First-principles data

1. amorphous multicomponent oxide with In, Ga and Zn cations in a mole ratio of 3:1:2, Zn atom (bonded to 5 O; 3.62 Å from the defect) at interstitial H (charge -1; as a hydroxyl; nearest metals Ga at 2.4 Å, Ga at 2.5 Å, In at 2.6 Å, In at 2.7 Å and Zn at 3.2 Å): LAK on r²SCAN geometries (remark: such values missed their lab check; a learned potential made the glass; it may ionize in a larger cell; metals trap two of the electrons, and in HSE06 such forms are almost never as stable as charge +1) quadrupole coupling C_Q of ⁶⁷Zn 8.9 MHz
2. amorphous InZnO_x (In/Zn = 1/2), Zn atom (bonded to 5 O; 3.70 Å from the defect) at an O vacancy (charge +2; the missing O was bonded to 3 In and 1 Zn; nearest metals In at 2.2 Å, Zn at 2.2 Å, In at 2.5 Å, In at 2.5 Å and Zn at 3.2 Å): LAK on r²SCAN geometries (remark: such values missed their lab check; a learned potential made the glass; includes a lasting rearrangement of the glass) quadrupole coupling C_Q of ⁶⁷Zn 27.7 MHz